Calculated properties

ordered Cd0.75Zn0.25Te0.5Se0.5 in Pm was studied in GGA-PBEsol, where its mean bond length at the Te site for 4-fold coordination equals 2.720 Å.